DFT results

Formula	Symmetry	System	Functional	Lowest zone-center optical phonon frequency (negative if imaginary) [cm⁻¹]
PbZnSeTe	Fmmm	-	revPBE	-60.16
Pb2HfTiO6	Pmm2	+1% biaxial strain in the (001) plane, other dimensions held	DFT (PBEsol)	-68.07
Bi3SbS6	R-3m	-	MACE-MPA-0+D3(BJ) (machine-learned potential)	46.79
CoNi4Si10	I4/mmm	-	PET-OMat-S (machine-learned potential)	80.93
WMoS2Te2	P-6m2	+1.6% biaxial strain in the (0001) plane, other dimensions held	r2SCAN+rVV10	26.28
zinc-blende SiGe	-	+1.12% shear strain between [110] and [001]	DFT (PBEsol)	404.3
LiBaAs	P-6m2	-2.4% biaxial strain in the (0001) plane	DFT (PBEsol)	83.72
In2GaAl3Sb6	P3m1	-	PET-OMat-S (machine-learned potential)	24.18
CdZnSeTe	P3m1	+1.6% uniaxial strain along [11-20], other dimensions held	SevenNet-0 (machine-learned potential)	40.44
InGa5N4As2	Cm	-	MACE-MPA-0 (machine-learned potential)	59.95
cubic perovskite calcium titanium oxide	-	at 3 GPa	DFT (PBEsol)	-126.8
ZrNbN2	P4/mmm	-3% uniaxial strain along [110]	PET-OMat-S (machine-learned potential)	-88.66